First-principles data

## Ca3Ag2Ga (P4/mmm), (100) biaxial strain, ε = -2%
DFT-PBEsol results
remark: doubtful
strain-induced change in total energy: 5.111 meV atom⁻¹

## Y2ZrP3 (P-3m1)
DFT-PBEsol results
D(E) averaged from about 0.2 eV below to about 0.2 eV above E_F: 0.281 states/eV per atom